Simulation summary

Calculations on an O vacancy in amorphous In-Ga-Sn oxide (In:Ga:Sn = 1:1:1) (mean over sites) with HISS (remark: a learned potential made the glass; not checked against measurements; some of its traps are shallow in r2SCAN, and may ionise in a larger cell) yield a (2+/0) thermodynamic transition level below the conduction band edge of -0.06 eV, an E_c − E(+2/0), both charge states taken after any downhill hop of -0.09 eV and an E_c − E_t(+2/0), both charges kept at one site of 0.12 eV.
Calculations on interstitial O in amorphous Ga-Zn oxide (Ga:Zn = 5:1) (at a site where it rests at charge 0 as a peroxide ion, with O bonded to Ga at 1.89 Å, and O bonded to Ga at 1.93 Å, Ga at 1.96 Å) with HSE06 (relaxed in HSE06) (remark: a learned potential made the glass; not checked against measurements, and a related check on crystals missed; one site in one model; a lower form of another sort isn't counted) yield a (0/−) thermodynamic transition level below the conduction band edge of 0.86 eV, a (−/2−) thermodynamic transition level below the conduction band edge of 2.10 eV, a (0/−) thermodynamic transition level above the valence band edge of 2.48 eV and a (−/2−) thermodynamic transition level above the valence band edge of 1.24 eV.
Calculations on vacant O site in amorphous InGaZnO₄ (270 K/ps quench) (mean over sites) with HSE06 (relaxed in HSE06) (remark: a learned potential made the glass; not checked against measurements; the RPA puts such levels lower in energy; some of its traps are shallow in r2SCAN, and may ionise in a larger cell) yield an E_c − E(+2/0), both charge states taken after any downhill hop of -0.11 eV.
With DD-PBE0, we obtain for F on O's site in amorphous In-Zn oxide (In:Zn = 1:3) (at an O site originally bonded to Zn at 1.99 Å, Zn at 2.02 Å, In at 2.13 Å, In at 2.30 Å) (remark: a learned potential made the glass; not checked against measurements; one site in one model; one of its charges may have a lower form; includes a lasting rearrangement of the glass) a (+/−) thermodynamic transition level below the conduction band edge of -0.80 eV.
Calculations on O at an interstitial site in amorphous In-Ga oxide (In:Ga = 1:1 at. ratio) (at a site where it rests at charge 0 as a peroxide ion, with O bonded to Ga at 1.94 Å, In at 2.27 Å, and O bonded to Ga at 1.89 Å, Ga at 2.07 Å) with HISS (remark: a learned potential made the glass; not checked against measurements, and a related check on crystals missed; one site in one model) yield a (0/2−) thermodynamic transition level below the conduction band edge of 1.05 eV and a (0/2−) thermodynamic transition level above the valence band edge of 2.56 eV.
With r²SCAN, we obtain for interstitial hydrogen in amorphous indium tin zinc oxide (In:Sn:Zn = 3:1:2) (mean over samples) (remark: a learned potential made the glass; not checked against measurements; the RPA puts such levels lower in energy; some of its traps are shallow in r2SCAN, and may ionise in a larger cell) an E_c − E(+1/-1), lowest-energy site for each charge state of -0.92 eV.
With HISS, we obtain for interstitial hydrogen in amorphous indium hafnium zinc oxide (In:Hf:Zn = 3:1:2) (145-atom sample no. 6) (remark: a learned potential made the glass; not checked against measurements) a (+1/-1) transition level below the conduction band minimum (most stable site for each charge state, hydride only for charge -1) of -0.44 eV and an E_c − E(+1/-1), lowest-energy site for each charge state of 0.09 eV.
With HSE06, we obtain for interstitial Ta in rutile TiO2 [P42/mnm] (remark: a lower state may be missing; spin-orbit coupling matters here, and is left out; a less sure level; less sure for a partly filled d or f shell; the host's gap is unsure; the guest may have taken a host atom's site; this method missed its lab check) a (4+/3+) thermodynamic transition level below the conduction band edge of 0.06 eV.
Calculations on interstitial H in amorphous In-Si oxide (In:Si = 14:1) (152-atom sample no. 4) with r²SCAN (remark: a learned potential made the glass; not checked against measurements; the RPA puts such levels lower in energy) yield a (+1/-1) transition level below the conduction band minimum (most stable site for each charge state, hydride only for charge -1) of -1.56 eV.
With HISS, we obtain for interstitial hydrogen in amorphous indium gallium tin oxide (In:Ga:Sn = 4:1:1) (155-atom sample no. 2) (remark: a learned potential made the glass; not checked against measurements) a (+1/-1) transition level below the conduction band minimum (most stable site for each charge state, hydride only for charge -1) of -0.76 eV and an E_c − E(+1/-1), lowest-energy site for each charge state of -0.18 eV.
Calculations on fluorine substituting for oxygen in amorphous indium gallium zinc oxide (In:Ga:Zn = 1:2:1) (at an O site originally bonded to Ga at 1.95 Å, Ga at 1.98 Å, Zn at 2.03 Å, In at 2.16 Å) with HSE06 (remark: a learned potential made the glass; not checked against measurements; one site in one model; one of its charges may have a lower form; the ion has left its site, so it's more like an interstitial near a neutral vacancy) yield a (+/−) thermodynamic transition level below the conduction band edge of -0.82 eV.
Calculations on self-trapped holes (a peroxide at charge +2) in amorphous In-Ga-Zn oxide (In:Ga:Zn = 2:3:1) (on atoms within a few Å of an O site at the top of the valence band, originally bonded to Ga at 1.90 Å, Zn at 1.96 Å, In at 2.09 Å) with DD-PBE0 (remark: a learned potential made the glass; not checked against measurements, and a related check on crystals missed; a single hole may be bound too weakly; one site in one model) yield a (2+/+) thermodynamic transition level below the conduction band edge of 1.53 eV and a (2+/+) thermodynamic transition level above the valence band edge of 2.32 eV.
With HSE06 (relaxed in HSE06), we obtain for interstitial hydrogen in amorphous indium silicon zinc oxide (In:Si:Zn = 3:1:2) (145-atom sample no. 1) (remark: a learned potential made the glass; not checked against measurements; the RPA puts such levels lower in energy) a (+1/-1) transition level below the conduction band minimum (most stable site for each charge state, hydride only for charge -1) of -0.96 eV and an E_c − E(+1/-1), lowest-energy site for each charge state of -0.71 eV.
With HSE06 (relaxed in HSE06), we obtain for interstitial H in amorphous In-Sc oxide (In:Sc = 5:1) (mean over sites) (remark: a learned potential made the glass; not checked against measurements; the RPA puts such levels lower in energy) a conduction band minimum minus the (+1/-1) transition level (hydride centers only at charge -1) of -0.97 eV.
Calculations on Cu on Ti's site in tetragonal PbTiO3 [P4mm] with DD-RSH-CAM (remark: less sure for a partly filled d or f shell; this method missed its lab check) yield a (2−/3−) thermodynamic transition level below the conduction band edge of 0.48 eV.
Calculations on interstitial hydrogen in amorphous indium tin zinc oxide (In:Sn:Zn = 1:1:1) (mean over sites) with HSE06 (relaxed in HSE06) (remark: a learned potential made the glass; not checked against measurements; the RPA puts such levels lower in energy) yield a conduction band minimum minus the (+1/-1) transition level (hydride centers only at charge -1) of -1.19 eV.